PBEsol, harmonic gives TaWSe (space group P4/nmm) a lowest optical phonon at Γ (negative if imaginary) by PBEsol of 55 cm⁻¹, a highest phonon at Γ without the LO shift by PBEsol of 208 cm⁻¹, a lowest phonon among the waves that double the cell (negative if imaginary) by PBEsol of 7 cm⁻¹, a most imaginary phonon (negative, or 0 if there is none) by PBEsol of 0 cm⁻¹, a top of the phonon spectrum by PBEsol of 208 cm⁻¹ and a mean phonon frequency by PBEsol of 137 cm⁻¹.

PBEsol, harmonic predicts that Ca2BN2(N3) (space group R-3m) has a lowest optical phonon at Γ (negative if imaginary) by PBEsol of 45 cm⁻¹, a highest phonon at Γ without the LO shift by PBEsol of 2187 cm⁻¹, a lowest phonon among the waves that double the cell (negative if imaginary) by PBEsol of 13 cm⁻¹, a most imaginary phonon (negative, or 0 if there is none) by PBEsol of 0 cm⁻¹, a top of the phonon spectrum by PBEsol of 2228 cm⁻¹ and a mean phonon frequency by PBEsol of 503 cm⁻¹.

PBEsol, harmonic predicts that RbLaHf2O6 (space group P4/mmm) has a lowest optical phonon at Γ (negative if imaginary) by PBEsol of -68 cm⁻¹, a highest phonon at Γ without the LO shift by PBEsol of 766 cm⁻¹, a lowest phonon among the waves that double the cell (negative if imaginary) by PBEsol of -144 cm⁻¹, a most imaginary phonon (negative, or 0 if there is none) by PBEsol of -144 cm⁻¹ and a top of the phonon spectrum by PBEsol of 841 cm⁻¹.

PBEsol, harmonic gives CdCN2 (space group R-3m) a lowest optical phonon at Γ (negative if imaginary) by PBEsol of 189 cm⁻¹, a highest phonon at Γ without the LO shift by PBEsol of 2016 cm⁻¹, a lowest phonon among the waves that double the cell (negative if imaginary) by PBEsol of 37 cm⁻¹, a most imaginary phonon (negative, or 0 if there is none) by PBEsol of 0 cm⁻¹, a top of the phonon spectrum by PBEsol of 2190 cm⁻¹ and a mean phonon frequency by PBEsol of 509 cm⁻¹.